zinc manganese oxide ZnMn$_{2}$O$_{4}$ (I4$_{1}$/amd), Mn_Zn–Zn_Mn double antisite, charge: 0 by r²SCAN+U => energy required to interchange two atoms on nearby lattice sites 1.00 eV
FeGa5 (I4/mcm), Fe and Ga on each other's sites, charge: 0 by DFT-r2SCAN => energy required to interchange two atoms on nearby lattice sites 0.58 eV
ScCuSi (P-62m), Cu and Si on each other's sites, charge: 0 by DFT-r2SCAN => energy required to interchange two atoms on nearby lattice sites 1.39 eV
Y$_{2}$OS$_{2}$ (P2$_{1}$/c), O_S–S_O double antisite, charge: 0 by DFT-r2SCAN => energy required to interchange two atoms on nearby lattice sites 2.37 eV
La-Ru-Sn compound LaRuSn$_{3}$ (Pm$\bar{3}$n), La_Sn–Sn_La double antisite, charge: 0 by DFT-r2SCAN => energy required to interchange two atoms on nearby lattice sites 1.23 eV
UNBr (P4/nmm), Br_N–N_Br double antisite, charge: 0 by r²SCAN+rVV10 (remark: ends as another defect, in which an exchanged atom lies far from the site that it was given) => energy required to interchange two atoms on nearby lattice sites 6.44 eV
zirconium sulfide Zr$_{2}$S (Pnnm), S_Zr–Zr_S double antisite, charge: 0 by DFT-r2SCAN (remark: ends as another defect, in which an exchanged atom lies far from the site that it was given) => energy required to interchange two atoms on nearby lattice sites 2.65 eV
ordered W$_{0.25}$Mo$_{0.75}$ (Fm$\bar{3}$m), Mo_W–W_Mo double antisite, charge: 0 by DFT-r2SCAN => energy required to interchange two atoms on nearby lattice sites 0.01 eV